Computed values

When Ti2Sc2O7 (#227) is calculated with GGA-PBEsol, the shear modulus (Hill average) is 101.2 GPa, the Young's modulus (Hill average) is 260.9 GPa, the elastic constant C11 is 384.3 GPa, the elastic constant C12 is 116.2 GPa and the elastic constant C44 is 83.78 GPa.